{"compound": "Mo2S2SeTe", "system": "Sb substituting for S (site 1 of 2) in a sheet, 1 in 12", "method": "r²SCAN", "lattice constant a [Å]": 3.316, "lattice constant b [Å]": 5.716, "height between the outermost atoms [Å]": 3.691, "mean distance from the doped site to its 3 nearest neighbours [Å]": 2.788, "change in area per atom [%]": 0.396}